{"formula": "ordered Sr0.75Ca0.25Se", "sg": "Pm-3m, no. 221", "xc": "PBEsol", "ε∞ (isotropic average)": 5.528, "directionally averaged long-wavelength refractive index": 2.351, "ne − no": 0.000}
{"formula": "Cs2SnBr4I2", "sg": "I4/mmm", "xc": "GAM", "remark": "doubtful", "ε∞ (isotropic average)": 3.500, "directionally averaged long-wavelength refractive index": 1.871}
{"formula": "ordered MoSe1.5Te0.5", "sg": "P2/m, no. 10", "xc": "EV93", "remark": "doubtful", "ε∞ (isotropic average)": 13.67, "directionally averaged long-wavelength refractive index": 3.697}
{"formula": "MgZnIn2Si2N6", "sg": "P1", "xc": "PBEsol", "ε∞ (isotropic average)": 5.648, "directionally averaged long-wavelength refractive index": 2.377}